With PBEsol on HSE06 geometries, we obtain for the C_N–Mg_Al pair in wurtzite aluminium nitride (P6₃mc) (charge 0, spin 1, about Cs symmetry, nucleus: Al with 3 N at 1.86 to 1.90 Å and 1 C at 1.95 Å, 1.95 Å from the atom with the most spin) (remark: the ground state is unsure) a ²⁷Al quadrupolar coupling constant of 4.04 MHz and an integrated spin magnetization in the atom's Voronoi volume of 0.011 electrons.
Calculations on the Cl_O–Ga_Al pair in α-aluminum(III) oxide (charge +2, spin 1/2, about C1 symmetry, nucleus: Al with 6 O at 1.81 to 2.02 Å, 1.86 Å from the atom with the most spin) with PBEsol on HSE06 geometries (remark: the sign means little, as η is near 1) yield a ²⁷Al quadrupolar coupling constant of -3.47 MHz.